Computed values

formula & space group & theory & result \\
\hline
monoclinic scandium hafnium niobium carbide ScHf$_{2}$NbC$_{4}$ & No. 10 & HSE06 & calculated band gap 0.0 eV \\
tetragonal lanthanum titanium iridium silicide La$_{2}$TiIr$_{4}$Si$_{3}$ & No. 115 & r²SCAN & nearest neighbours (Ir–Si) 2.43 Å; nearest neighbours (Ti–Ir) 2.53 Å; nearest neighbours (La–Ir) 3.17 Å \\